DFT results

At the r2SCAN level, cubic TiAl3 (at T = 300 K) shows a median mean free path of heat carriers of 25 nm, a v_median of heat-carrying phonons of 3.1 km s⁻¹ and a median relaxation time of heat-carrying phonons of 8.2 ps.